Computed values

Task: estimate the DD-PBE0 on HSE06 geometries result for As on Si's site next to Mg on Si's site in 4H-SiC (P63mc) (4H polytype, charge 0, spin 1/2, on the quasi-cubic site of Si and the quasi-cubic site of Si, about C1 symmetry, nucleus: C with 3 Si at 1.85 to 1.87 Å and 1 Mg at 2.17 Å, with the most spin).
Answer: isotropic ¹³C hyperfine coupling constant 39.6 MHz, ¹³C anisotropic hyperfine parameter b (A∥ = a + 2b) 48.6 MHz and spin density integrated over the atom's Voronoi cell 0.514 electrons

Task: estimate the LAK on r2SCAN geometries result for an O atom (bonded to 2 Ga and 2 Zn; 3.55 Å from the defect) at interstitial H (charge +1; as a hydroxyl; nearest metals Zn at 2.3 Å, Zn at 2.4 Å, Zn at 2.4 Å, Zn at 2.6 Å and Ga at 3.6 Å) in amorphous ternary oxide containing gallium and zinc in a mole ratio of 1 to 1 (remark: such values missed their lab check; a learned potential made the glass).
Answer: nuclear quadrupole coupling constant C_Q of ¹⁷O 1.53 MHz

Task: estimate the LAK on r2SCAN geometries result for an O atom (bonded to 3 In; to 4 In without the defect; 1.54 Å from the defect) at an O vacancy holding two H (charge +2; as one H on metal and a hydroxyl; the missing O was bonded to 2 In and 2 Zn; nearest metals In at 1.9 Å, Zn at 2.1 Å, Zn at 2.2 Å, In at 2.6 Å and Zn at 3.7 Å) in amorphous indium gallium zinc oxide with an atomic ratio of In:Ga:Zn = 5:1:3 (remark: such values missed their lab check; a learned potential made the glass).
Answer: nuclear quadrupole coupling constant C_Q of ¹⁷O -3.74 MHz

Q: What does TASK on r2SCAN geometries give for β-phase Ga$_{2}$O$_{3}$ (C2/m) at a doping level of 1.6×10²¹ cm⁻³ (Bi substituting for 4.17% of the Ga atoms) (periodically repeated neutral dopants, site with 6 O neighbors and point symmetry m, r2SCAN lattice constants of the pristine host, no SOC) (remark: not checked against measurements)?
A: The doping-induced shift of the lowest VBM-derived level is -0.071 eV, the spectral weight w of the lowest-lying state split from the VB edge is 15 %, the energy of the second-lowest VBM-derived level in the doped crystal relative to the undoped VBM is 0.006 eV and the spectral weight in the next-to-lowest level arising from valence band edge splitting is 72 %.

Task: estimate the r2SCAN+rVV10//rev-vdW-DF2 result for the sublimation 1/2 Ti2(C7H17N2O)4O2(s) → TiC14H34N4O3(g) (C7H17N2O has SMILES CN(C)CC([O-])CN(C)C) (molecular crystal, space group C2/c, 2 formula units per primitive cell, an ordered model of a disordered crystal) (remark: the same calculation in rev-vdW-DF2 missed its lab check on differences between like compounds).
Answer: electronic sublimation energy (no vibrational corrections) 225.9 kJ mol⁻¹ and enthalpy of sublimation at 298 K, estimated as the static sublimation energy minus 2RT 221.0 kJ mol⁻¹

Q: What does LAK on r2SCAN geometries give for substitutionally Zr-doped MgZnO$_{2}$ (Pmc21), Zr_Mg on 3.12% of the Mg sites, 6.6×10²⁰ cm⁻³ (atomically ordered alloy, neutral dopants on a regular lattice, r2SCAN cell of the dopant-free crystal, SOC off) (remark: not checked against measurements)?
A: The change in VBM energy due to doping, with the host atom cores as reference is -0.008 eV, the band-unfolding weight of the VBM state is 89 %, the Zr contribution to the valence band maximum is 0.0 %, the ΔE$_{CBM}$ (doped minus undoped, host cores aligned) is -0.063 eV, the Bloch spectral weight of the CB edge is 98 % and the proportion of the CBM wavefunction residing on Zr is 0.9 %.

Q: What does LAK on r2SCAN geometries give for a Ga atom (bonded to 4 O; 3.60 Å from the defect) at an O vacancy holding one H (charge +1; as H on metal; the missing O was bonded to 1 In and 2 Ga; nearest metals Ga at 1.7 Å, In at 2.0 Å, Ga at 2.6 Å, Ga at 3.3 Å and In at 3.4 Å) in amorphous ternary oxide containing indium and gallium in a mole ratio of 1 to 2 (remark: such values missed their lab check; a learned potential made the glass)?
A: The nuclear quadrupole coupling constant C_Q of ⁷¹Ga is -11.1 MHz.

Q: What does RPBE//r2SCAN+rVV10 give for the reaction B(C2H5)2* → BC2H5* + H* + C2H4(g) (β-hydride elimination; the group's β H atom goes to a surface Ge atom that is three or more bonds from its site) at the two atoms of one dimer (Ge-B(C2H5)2 and Ge-H) on (001)-(2×1) surface of Si with a Ge surface layer one atom thick, clean away from the reaction site (slab model with a 2.36 nm² lateral cell) (remark: not checked against measurements; a spin crossing wasn't calculated; its electronic state is in doubt; the saddle covers only part of the step)?
A: The reverse barrier from the adsorbed products is 0.29 eV.

Q: What does ωB97X-D3(BJ) give for the transition state of the gas-phase ligand exchange Ni(CH2CHCH2)Cp + SiF4 → NiCpF + SiF3CH2CHCH2 (triplet PES, step 1/2)?
A: The separation of the silicon and carbon atoms between which the reaction forms a bond is 2.46 Å and the Mayer bond order of the Si–C bond formed in the reaction is 0.42.

Task: estimate the DFT-LDA result for the antipolar Pbca phase of Hf$_{0.5}$Zr$_{0.5}$O$_{2}$ (coherent with the (011) plane of the polar phase at 0% biaxial strain, in its own most stable orientation, one SQS supercell (Hf$_{16}$Zr$_{16}$O$_{64}$)) (remark: not checked against measurements).
Answer: min(a$_{pc}$, b$_{pc}$, c$_{pc}$) 4.971 Å, intermediate pseudocubic lattice parameter 5.019 Å and longest edge of the pseudocubic cell 5.198 Å

Task: estimate the r2SCAN meta-GGA result for an O atom (bonded to 1 In, 1 Ga and 1 Zn; 3.36 Å from the defect) at an O vacancy (charge 0; the missing O was bonded to 3 In and 1 Zn; nearest metals In at 1.9 Å, In at 2.2 Å, Zn at 2.5 Å, In at 2.6 Å and Ga at 3.2 Å) in amorphous indium gallium zinc oxide with an atomic ratio of In:Ga:Zn = 4:1:1 (remark: not checked against measurements; a learned potential made the glass; with the core hole its sign may differ).
Answer: initial-state O 1s core-level binding energy shift relative to the O average in the defect-free film 0.54 eV and initial-state O 1s core-level binding energy shift relative to the same atom in the defect-free structure 0.25 eV

Q: What does r2SCAN meta-GGA give for a Zn atom (bonded to 4 O; 3.51 Å from the defect) at an O vacancy holding one H (charge -1; as H on metal; the missing O was bonded to 2 In and 2 Zn; nearest metals Zn at 1.8 Å, In at 1.8 Å, Zn at 2.3 Å, In at 2.3 Å and Zn at 3.3 Å) in amorphous ternary oxide containing indium and zinc in a mole ratio of 2 to 1 (remark: not checked against measurements; a learned potential made the glass; the structure isn't a minimum in HSE06; it may ionize in a larger cell; metals trap two of the electrons, and in HSE06 such forms are almost never as stable as charge +1; without the cell's charged background, about 0.2 eV higher per unit of positive charge; with the core hole its sign may differ)?
A: The initial-state Zn 1s core-level binding energy shift relative to the Zn average in the defect-free film is 0.19 eV and the initial-state Zn 1s core-level binding energy shift relative to the same atom in the defect-free structure is 0.28 eV.

Q: What does rev-vdW-DF2 give for the reaction Ru(hfac)2(CO)2* → Ru(hfac)2(CO)* + CO* on Ru(0001) precovered with 12.6 Si per nm² (1.59 nm² cell, hfac: hexafluoroacetylacetonate) (remark: this method missed its lab check on clean surfaces' barriers; the layer has a lower arrangement that the search missed; the surface itself rearranges; the search may have missed a lower arrangement of the layer; it binds differently on the clean surface)?
A: The change in transition-state energy from the clean surface, with both energies relative to the gas is 2.83 eV.

Task: estimate the optB86b-vdW on r2SCAN geometries result for dissolved Al in TaN (P-62m) (rich limits set by the pure elements or spontaneous vacancies, ignoring other compounds) (remark: not checked against measurements; may not be converged with the cell's size; this route is in doubt).
Answer: Q$_{int}$ (equilibrium, Ta-rich, from the most stable site) 8.19 eV and Q$_{int}$ (equilibrium, N-rich, from the most stable site) 10.87 eV

Task: estimate the r2SCAN+rVV10//rev-vdW-DF2 result for AlH$_{3}$(N(CH$_{3}$)$_{3}$) on Mo(110) with 10.7 F nm⁻² preadsorbed (slab area 1.12 × 10⁻¹⁴ cm² per cell) (remark: the same calculation in rev-vdW-DF2 missed its lab check on clean surfaces; the layer rearranges into a higher form than its reference, and a lower one may exist; an adsorbed state may be short-lived; it may split as it lands; the layer has a lower arrangement that the search missed).
Answer: ΔΔE_ads vs. clean surface (positive = weaker binding) 0.24 eV

Task: estimate the optB88-vdW//rev-vdW-DF2 result for Si2H6 adsorbed on Rh(211) precovered with 1.7 hfac per nm² (1.78 nm² cell, hfac: hexafluoroacetylacetonate) (remark: the same calculation in rev-vdW-DF2 missed its lab check on clean surfaces; an adsorbed state may be short-lived; only a state on top of the layer, and a chemisorbed one may have been missed; it may split as it lands; the layer has a lower arrangement that the search missed).
Answer: adsorbate binding energy (negative = attractive) -0.51 eV

Q: What does r2SCAN meta-GGA give for GaAlAs$_{2}$:Zn (P-4m2, [Zn] = 6.8×10²⁰ cm⁻³, 6.25% of Ga sites) (chemically ordered alloy, periodic neutral impurities, r2SCAN lattice of the undoped host) (remark: not checked against measurements)?
A: The direction-averaged linear strain of the lattice at zero stress is -0.020 %, the c-axis lattice strain upon cell relaxation is 0.014 %, the basal-plane strain upon cell relaxation is -0.037 %, the Δa/a per unit doping concentration is -0.29 Å3 and the calculated bandgap shift caused solely by the dopants' lattice strain is 0.001 eV.

Task: estimate the optB86b-vdW on r2SCAN geometries result for vacancy-mediated Cd diffusion in NbAl$_{3}$ (I4/mmm) (Al-substitutional, in a pair with V_Al, rich limits at Δμ$_{i}$ = 0 or zero vacancy formation energy, whichever is reached first, without other compounds) (remark: the same calculation in r2SCAN missed its lab check; diffusion in real samples may be far faster).
Answer: activation energy of diffusion with equilibrium vacancies, Nb-rich 2.58 eV and activation energy of diffusion with equilibrium vacancies, Al-rich 3.14 eV

Task: estimate the r2SCAN on r2SCAN+rVV10 geometries result for a surface S atom (bonded to 2 H; donating an H bond to S; 1.6 Å above the adsorbate-free surface's top heavy atom) beside reacted aniline (bonded to the surface, from which H2S came loose) on zinc-blende ZnS(110), with one H2S for each top Zn, a third of them split into SH and H (coverage 0.82 per nm²) (remark: the surface is metastable, as it has a lower form; other products may be lower).
Answer: initial-state Bader charge of S (no core hole) -0.01 e and Q$_{Bader}$ of S (final state, incl. core-hole charge) -0.06 e

Q: What does HSE06 hybrid DFT give for F at the O position complexed with Al at the Sn position in rutile SnO$_{2}$ (charge +1, spin 1/2, about Cs symmetry, nucleus: Sn with 6 O at 2.06 to 2.07 Å, 4.62 Å from the atom with the most spin) (remark: the isotropic part lacks core polarization)?
A: The smallest-magnitude principal value of the ¹¹⁹Sn hyperfine tensor is 14.3 MHz, the ¹¹⁹Sn hyperfine A-tensor eigenvalue with the second-largest absolute value is 14.4 MHz and the A(¹¹⁹Sn) principal value (largest in magnitude) is 15.5 MHz.

Task: estimate the r2SCAN molecular dynamics result for the recoil ejection of HfBr2 from the surface of reconstructed clean monoclinic HfO$_{2}$(001) after O → 2 Br replacement at a density of 2.8 per nm² (one trajectory at a recoil energy of 11.77 eV, collective outward-normal kick to HfBr$_{2}$ including bridging ligands, 3 Hf-O and 2 Br-Hf surface bonds, Hf 2.47 Å below the highest atom, 1.06 nm² cell, 0 K) (remark: may be off, as the trajectory didn't conserve energy well).
Answer: polar emission angle of HfBr$_{2}$O on clearing the surface 52 deg, in-plane centre-of-mass kinetic energy of the HfBr$_{2}$O group as it comes free 0.80 eV, rovibrational kinetic energy of HfBr$_{2}$O as it clears the surface 0.90 eV, slab kinetic energy as HfBr$_{2}$O clears the surface 1.61 eV and maximum substrate atom displacement at the moment of HfBr$_{2}$O escape 1.00 Å

Q: What does r2SCAN+rVV10 give for the etch step (*Si)2(*SiH)SiBr + HBr(g) → (*Si)(*SiH)SiBr2 + *SiH (HBr breaking the Si-Si back bond) on Si(100)-(2×1), with one H on each dimer atom (1.18 nm² cell) (remark: not checked against measurements)?
A: The E$_{ads}$ of the reactant (negative if bound) is -0.18 eV and the energy change on forming the product from the separated reactants is -0.06 eV.

Q: What does optB88-vdW//rev-vdW-DF2 give for Al(CH$_{3}$)F$_{2}$* on Al-terminated D0₂₃ (tI16) ZrAl$_{3}$(110) (remark: the same calculation in rev-vdW-DF2 missed its lab check on binding energies)?
A: The Gibbs adsorption energy within the harmonic approximation at 200 °C and 10 Pa is -0.67 eV, the Gibbs adsorption energy within the harmonic approximation at 300 °C and 10 Pa is -0.40 eV and the Gibbs adsorption energy within the harmonic approximation at 400 °C and 10 Pa is -0.13 eV.

Task: estimate the HSE06 on r2SCAN geometries result for a Zn atom (bonded to 4 O; 3.14 Å from the defect) at an O vacancy with one H 2.4 Å away (charge -1; as H on metal; the missing O was bonded to 2 In and 2 Zn; the metals nearest to the vacant site are In at 1.8 Å, Zn at 2.2 Å, In at 2.4 Å, Zn at 2.4 Å and Zn at 3.5 Å) in amorphous ternary oxide containing indium and zinc in a mole ratio of 1 to 2 (remark: such values missed their lab check; a learned potential made the glass; it may ionize in a larger cell; metals trap two of the electrons, and in HSE06 such forms are almost never as stable as charge +1; the sign means little, as η is near 1).
Answer: zinc-67 quadrupolar coupling C_Q -19.1 MHz

Task: estimate the r2SCAN+rVV10 result for the band of the Mo-O stretch of O bonded to Mo (one mode per cell) at the reacting site after the step MoO2Cl* → MoO2* + Cl* (earlier: MoO2Cl2 dissociates at its bond to Cl) on bare anatase TiO$_{2}$(101) (computational cell 1.2 nm² in area) (remark: the product may have lower forms).
Answer: average length of the stretching bonds 1.673 Å and bond-parallel Cartesian force constant k$_{∥}$ between the two bonded atoms 52.3 eV/Å²

Task: estimate the LC-ωPBE-D3(BJ)/SMD//B3LYP-D4 result for the aqueous cleavage of the Si-N bond of Si(CH3)3-NHSiH3 (a cluster model of SiCN) by water (helped by NH3) (3 further explicit waters, etchant at 1 mol/L, associative path) (remark: this method missed its lab check; the change with temperature is unreliable; ωB97M-V's Si-N barriers are far below those from measured etch rates).
Answer: log10(k$_{Eyring}$/s⁻¹) per bond at 80 °C with 1 mol/L etchant -5.9

Task: estimate the r2SCAN meta-GGA result for the bound He–vacancy pair, with the vacancy on the Ni site, in Ni$_{3}$Si (Pm-3m) (remark: not checked against measurements).
Answer: common logarithm of the vacancy content per matrix atom that puts half of the He in He–vacancy complexes at 100 °C -39.8, common logarithm of the vacancy content per matrix atom that puts half of the He in He–vacancy complexes at 400 °C -22.0 and common logarithm of the vacancy content per matrix atom that puts half of the He in He–vacancy complexes at 800 °C -13.7

Q: What does r2SCAN meta-GGA give for an O atom (bonded to 4 Zn; 2.96 Å from the defect) at an O vacancy holding one H (charge +1; as H on metal; the missing O was bonded to 2 In and 1 Zn; nearest metals Zn at 2.0 Å, In at 2.1 Å, In at 2.5 Å, Zn at 2.8 Å and Zn at 3.2 Å) in amorphous ternary oxide containing indium and zinc in a mole ratio of 1 to 5 (remark: such values missed their lab check; a learned potential made the glass)?
A: The nuclear quadrupole coupling constant C_Q of ¹⁷O is -2.45 MHz and the EFG asymmetry parameter η is 0.79.

Q: What does r2SCAN meta-GGA give for an O atom (bonded to 2 In, 1 Ga and 1 Zn; 2.66 Å from the defect) at an O vacancy (charge +2; the missing O was bonded to 1 In and 2 Zn; nearest metals Zn at 2.0 Å, In at 2.0 Å, Zn at 2.1 Å, Ga at 3.5 Å and In at 3.7 Å) in amorphous indium gallium zinc oxide with an atomic ratio of In:Ga:Zn = 1:2:1 (remark: not checked against measurements; a learned potential made the glass; includes a lasting rearrangement of the glass; without the cell's charged background, about 0.2 eV higher per unit of positive charge; with the core hole its sign may differ)?
A: The initial-state O 1s core-level binding energy shift relative to the O average in the defect-free film is 0.57 eV and the initial-state O 1s core-level binding energy shift relative to the same atom in the defect-free structure is 0.55 eV.

Task: estimate the r2SCAN meta-GGA result for an O atom (bonded to 3 In; 3.56 Å from the defect) at an O vacancy with one H 3.6 Å away (charge -1; as H on metal; the missing O was bonded to 3 In and 1 Zn; the metals nearest to the vacant site are In at 1.7 Å, In at 2.0 Å, In at 2.3 Å, In at 3.5 Å and In at 3.9 Å) in amorphous In-Ga-Zn oxide (In:Ga:Zn = 10:1:1) (remark: such values missed their lab check; a learned potential made the glass; it may ionize in a larger cell; metals trap two of the electrons, and in HSE06 such forms are almost never as stable as charge +1).
Answer: nuclear quadrupole coupling constant C_Q of ¹⁷O -5.07 MHz and EFG asymmetry parameter η 0.78

Task: estimate the r2SCAN meta-GGA result for B at the Be position in wurtzite BeO (P6$_{3}$mc) (net charge -3 e) (remark: such values missed their lab check, which had only other elements; functionals differ on Be's initial-state shifts).
Answer: initial-state Be 1s BE shift vs. pristine bulk (one atom, 2.6 Å from defect center) -1.95 eV, initial-state Be 1s BE shift vs. pristine bulk (one atom, 3.0 Å from defect center) -1.58 eV and initial-state Be 1s BE shift vs. pristine bulk (one atom, 3.2 Å from defect center) -1.88 eV

Task: estimate the r2SCAN meta-GGA result for a •Al≡N3 dangling bond with an added F, near the interface of Si$_{3}$N$_{4}$ on polar-face Al$_{0.25}$Ga$_{0.75}$N (Al$_{0.25}$Ga$_{0.75}$N side of interface 1 with Si$_{3}$N$_{4}$ (Al$_{0.25}$Ga$_{0.75}$N(0001), metal polarity), distance 0.7 Å) (remark: one site in one model; shallow levels aren't counted; a lower structure may be missing).
Answer: q (E$_{VBM}$ ≤ E$_{F}$ ≤ E$_{CBM}$, Al$_{0.25}$Ga$_{0.75}$N) 0.00 e